| Formula | Theory | Remark | Electron barrier from SiO2 into PbSe [eV] |
|---|---|---|---|
| film of cubic PbSe(110) on trigonal SiO2(01-11) | r²SCAN+rVV10 with HSE06 band edges | this method missed its lab check | -4.04 |